Simulation summary

H/Ge(100)-(2×1) at 1 ML coverage (one H on each dimerized Ge), gain peak (mostly the antisymmetric C-H stretch of CH3 bonded to C) in the infrared difference spectrum (after less before, reacting groups only, field normal to the surface, 20 cm-1 line width) of the step Ge-H* + Hf(NEtMe)4 → Ge-Hf(NEtMe)3* + HNEtMe, 1.3 nm² per periodic cell by r2SCAN+rVV10 (remark: the product may have lower forms) → harmonic frequency ω 3102 1/cm
baddeleyite-type HfO2, F interstitial defect adjacent to a substitutional Si impurity at the Hf site, charge -1, C1 symmetry, local vibrational mode: the 2nd highest of 4, mainly a stretch of O-Si by RPBE at r2SCAN's lattice (remark: its lab check passed, but had no case like this) → harmonic frequency ω 1019 1/cm
OH-terminated amorphous SiO2 (4.1 OH nm⁻²), band of the O-H stretch of hydrogen-bonded OH bonded to Si (one mode per cell) at the reacting site after the step O-H* + O-HfCl3* → (O)2HfCl2* + HCl (earlier: HfCl4 binds at O-H and loses Cl as HCl), 1.5 nm² per periodic cell by rev-vdW-DF2 (remark: such values missed their lab check in r2SCAN+rVV10; one small patch, and a learned potential made the glass; the product may have lower forms) → harmonic frequency ω 3404 1/cm
(2×1) Si(001) with H termination everywhere else, band of the symmetric B-Cl stretch of Cl bonded to B (mixed with the motion of the slab's own bonds; Si-B stretch of B bonded to two Cl and Si; one mode per cell) at the reacting site after the step BCl3(g) → BCl2* + Cl* (at the two atoms of one dimer (bare Si and bare Si)), 2.4 nm² per periodic cell by r2SCAN+rVV10 (remark: the product may have lower forms) → harmonic frequency ω 451 1/cm
beta-Si3N4 (P63/m), C on Si's site next to Mg on Si's site, charge -2, C1 symmetry, local vibrational mode: the highest of 3 found about its light atoms, mainly a stretch of N-C by DFT-r2SCAN (remark: further local modes may be missing) → harmonic frequency ω 1424 1/cm, harmonic vibrational wavenumber after ¹²C → ¹³C isotopic substitution of the defect's C 1392 1/cm, harmonic LVM frequency for ¹⁵N instead of ¹⁴N at one nitrogen located 1.32 Å from the defect carbon 1408 1/cm
monoclinic Ga2O3, O self-interstitial, charge 0, at a 3-fold site of O, C1 symmetry, local vibrational mode: the only one, mainly a stretch of O-O by HSE06 at r2SCAN's lattice (remark: its lab check passed, but had no case like this) → harmonic frequency ω 1101 1/cm
hydroxylated α-Al2O3(0001) surface with 15.3 bridging OH groups per nm², band of the Si-O stretch of O bonded to two Al and Si (mixed with the skeletal bend at Si bonded to three C and O; one mode per cell) at the reacting site after the step O-H* + SiMe3(NMe2) → O-SiMe3* + HNMe2, 1.4 nm² per periodic cell by rev-vdW-DF2 (remark: such values missed their lab check in r2SCAN+rVV10; the product may have lower forms) → harmonic frequency ω 882 1/cm
bixbyite In2O3, substitutional Si impurity at the In site adjacent to a substitutional N impurity at the O site, charge 0, C1 symmetry, local vibrational mode: the highest of 7 found about its light atoms, shared by the defect's Si and N by DFT-r2SCAN (remark: its lab check passed, but had no case like this; the structure may be metastable in r2SCAN) → harmonic frequency ω 878 1/cm, localised-mode wavenumber in the harmonic approximation for ¹⁵N rather than ¹⁴N on the defect's N site 856 1/cm, harmonic wavenumber for ²⁸Si → ³⁰Si isotopic substitution at the Si atom of the defect 873 1/cm